Computed values

- wurtzite AlN [P63mc], Zr on Al's site next to interstitial H, charge -1, spin 1/2, about Cs symmetry, nucleus: H with 2 Al at 1.77 to 1.78 Å and 1 Zr at 1.85 Å, part of the defect, 1.85 Å from the atom with the most spin: PBEsol on HSE06 geometries isotropic ¹H hyperfine coupling a -13.1 MHz, axial ¹H hyperfine coupling b (A∥ = a + 2b) -4.82 MHz, net spin on the atom (in its Voronoi cell) 0.061 electrons
- ordered Hf$_{0.5}$Zr$_{0.5}$O$_{2}$ [Pc, monoclinic], tungsten–hydrogen defect pair ($\mathrm{W_{Hf}}$–$\mathrm{H_{i}}$), polar orthorhombic phase, Hf and Zr in alternate (001) planes, charge +1, spin 1, about C1 symmetry, nucleus: H with 1 O at 0.97 Å, 1 W at 2.41 Å and 1 Zr at 2.41 Å, part of the defect, 2.41 Å from the atom with the most spin: r2SCAN on HSE06 geometries isotropic ¹H hyperfine coupling a 5.82 MHz, axial ¹H hyperfine coupling b (A∥ = a + 2b) 4.48 MHz, net spin on the atom (in its Voronoi cell) 0.016 electrons